Computed values

MnCrCl4 in P2_12_12
functional: r2SCAN+U
E_f: -1.47 eV/atom

(C2H6O)(Cl2) in Cm
functional: r2SCAN+D4
mass per unit volume: 1.46 g/cm^3
energy relative to competing phases: 304 meV atom⁻¹

CuSbF6 in R-3
functional: r2SCAN+rVV10
mass per unit volume: 4.63 g/cm^3
energy relative to competing phases: 61 meV atom⁻¹
cohesion energy: 3.73 eV/atom

MgRhGe in P4/nmm
functional: DFT (PBEsol)
mass per unit volume: 6.59 g/cm^3
DOS at the Fermi level: 0.41 per eV per atom

Ru2ZrSi in Fm-3m
functional: hybrid DFT (HSE06)
calculated band gap: 0.94 eV

Cd5(BO3)3F in Cm
functional: r2SCANh
calculated minimum direct band gap: 3.22 eV
mass per unit volume: 5.86 g/cm^3
energy relative to competing phases: 1 meV atom⁻¹

KAg2BS3 in Pmmn
functional: r2SCAN+rVV10
mass per unit volume: 4.07 g/cm^3
energy relative to competing phases: 33 meV atom⁻¹
cohesion energy: 3.85 eV/atom

Cu2ZnWO5 in P4/n
functional: DFT (r2SCAN)
volume per atom: 12.5 Å^3/atom

SrRuRhZn3 in P6/mmm
functional: DFT (r2SCAN)
total magnetic moment per atom: 0.00 Bohr magnetons per atom

Ba2SrWO6 in I4/m
functional: DFT (r2SCAN)
mass per unit volume: 6.74 g/cm^3
energy relative to competing phases: -38 meV atom⁻¹
cohesion energy: 6.08 eV/atom

CsLi3(N3)4 in P-4
functional: DFT (r2SCAN)
E_f: -0.09 eV/atom

Ba2AuAs in Fm-3m
functional: the RPA on formation and cohesion (on PBEsol's orbitals)
remark: from grey As
RPA formation energy: -1.09 eV/atom